TiZnCs2Se4 (Fddd, no. 70) by r2SCAN+rVV10 → energy separation between the two highest valence bands 0.00 eV
C6H7AuN4 (P-1, no. 2) by r2SCAN+rVV10 → energy separation between the two highest valence bands 0.04 eV
MgPb2Na2O6 (C2/m, no. 12) by DFT (r2SCAN) → energy separation between the two highest valence bands 0.04 eV
HoAgTe2 (P-421m) by r2SCAN+rVV10 → energy separation between the two highest valence bands 0.14 eV
NaKSb2O4 (C2, no. 5) by DFT (r2SCAN) → energy separation between the two highest valence bands 0.92 eV
RhPSe (P213) by DFT (r2SCAN) → energy separation between the two highest valence bands 0.06 eV
CdH2SeBr2 (Cmc21, no. 36) by r2SCAN+rVV10 → energy separation between the two highest valence bands 0.03 eV
Mo2GaCuO8 (C2/c, no. 15) by DFT (r2SCAN) → energy separation between the two highest valence bands 0.05 eV
CaTlNaF6 (P42nm, no. 102) by DFT (r2SCAN) → energy separation between the two highest valence bands 0.00 eV
SiO2 (Pnnm, no. 58) by DFT (r2SCAN) → energy separation between the two highest valence bands 0.00 eV
Ba3Se2Br2 (C2/m, no. 12) by r2SCAN+rVV10 → energy separation between the two highest valence bands 0.00 eV
TaLaON2 (P1, no. 1) by DFT (r2SCAN) → energy separation between the two highest valence bands 0.03 eV